SrMg2Ir2 in I4/mmm
functional: r²SCAN
computed band gap: 0.00 eV

FeIr4 in I4/mmm
functional: r²SCAN
computed band gap: 0.00 eV

CsPdTe2 in C2/m, No. 12
functional: HSE
computed band gap: 1.18 eV

Na2Ge(BO3)2 in R-3m
functional: HSE
computed band gap: 4.04 eV

RbK3Br4 in Pm-3m, No. 221
functional: HSE
computed band gap: 5.60 eV

SnTe in Cmcm
functional: HSE
computed band gap: 0.21 eV
observed: SnTe (NaCl type, Fm-3m): band gap 0.18 eV (300 K)

SrCaTi2O6 in Pbcm, No. 57
functional: HSE
computed band gap: 3.87 eV

Ag2ZnI4 in Pmn2_1, No. 31
functional: HSE
computed band gap: 3.20 eV